[r2SCAN+rVV10] rhombohedral Sr₃Mg₂As₂Te₂ [R-3m], neutral Te-site vacancy: ΔM_tot per vacancy = 0.00 μB
[DFT-r2SCAN] tetragonal Ta₃Re₄Al (102) [I4/mmm]: surface energy per unit area = 3.4 J/m^2
[r2SCAN, harmonic] rhombohedral TaCu₃Po₃Se [R3m]: softest optical mode frequency at the Γ point (r2SCAN, negative for an unstable mode) = 48 cm^-1, highest Γ-point phonon frequency without LO-TO splitting (r2SCAN) = 260 cm^-1, DFT (r2SCAN) frequency of the lowest-lying period-doubling lattice mode (imaginary taken as negative) = 29 cm^-1, r2SCAN imaginary soft-mode frequency (most negative value, 0 if none) = 0 cm^-1, maximum phonon energy ħω_max (r²SCAN) = 263 cm^-1, avg. phonon freq. (DFT, r2SCAN) = 119 cm^-1
[r2SCAN+rVV10] tetragonal CuCd₂AlTe₄ [I-4]: formation energy per atom = -0.5 eV per atom
[RPBE] La2Rh3Si [R-3m], (10-11) surface (remark: on (10−11), next to La and Rh): RPBE activation energy for N₂ dissociation from the gas phase = 0.84 eV, RPBE activation energy for N₂* dissociation = 1.65 eV, transition-state energy ETS for dissociative adsorption of N₂ with the RPBE functional = 0.84 eV, RPBE dissociative adsorption energy of N₂ (adjacent fragments) = -0.32 eV
[r2SCAN+rVV10] Th5Au2Bi [I4/mcm]: maximum atomic magnetic moment μ_max = 0.11 μB, Js = 0.03 T, absolute spin polarisation at the Fermi level = 5 %
[DFT-PBEsol] tetragonal Sr₅ZrNb₃Te₆ [I4/mmm]: G-modulus = 24 GPa, Young's modulus (Y) = 61 GPa
[DFT-r2SCAN] monoclinic Sr₂SnO₃ [P2₁/c]: magnetic moment = 0.0 Bohr magnetons per atom
[DFT-r2SCAN] triclinic TiV₄₇Ga₁₅BC₁₆ (001) [P1]: surface energy per unit area = 2.4 J/m^2
[r2SCAN+rVV10] monoclinic PbMnF₈ [C2/m]: formation energy per atom = -2.3 eV per atom
[r2SCAN+rVV10] tetragonal CdAlBS₄ (101) [I-4] (remark: may be polar): surface energy per unit area = 0.7 J/m^2
[DFT-HSE06] monoclinic Cs₂Li₂SeS [C2/m]: computed energy gap = 2.5 eV